Computed values

crystal & system & theory & remark & initial-state shift in the 2p binding energy of one aluminum atom caused by the defect centered 2.1 Å away [eV] & initial-state shift in the 1s binding energy of one oxygen atom caused by the defect centered 2.2 Å away [eV] & initial-state shift in the 2p binding energy of one aluminum atom caused by the defect centered 2.4 Å away [eV] & initial-state shift in the 1s binding energy of one oxygen atom caused by the defect centered 2.5 Å away [eV] & initial-state shift in the 1s binding energy of one oxygen atom caused by the defect centered 2.6 Å away [eV] & initial-state shift in the 2p binding energy of one aluminum atom caused by the defect centered 2.7 Å away [eV] \\
\hline
a-Al$_2$O$_3$ on ($\bar{2}$01)-oriented β-Ga$_2$O$_3$ & O vacancy with added 2 H (charge +2; 0.6 Å into the amorphous Al2O3 from the interface; nearest its centre are H at 0.8 Å, H at 1.5 Å and Al at 2.1 Å) in a stack & PBEsol on HSE06 geometries & atoms' shifts narrowly missed their lab check; one small model of the interface; the glass has partly ordered; atoms move off their sites & 0.57 & 1.24 & 1.21 & 0.99 & 0.59 & 0.79 \\